DFT results

PET-OMat-S+D3(BJ) (machine-learned potential) predicts that trigonal KGeP in P3m1, no. 156 has a lowest optical phonon at the zone centre (negative if imaginary) of 96.84 cm⁻¹.

rev-vdW-DF2 predicts that cubic Ag7Cu in Fm-3m, no. 225 (in the Pt7Cu lattice) has a density of states within about 0.2 eV of the Fermi level of 0.272 states/eV per atom.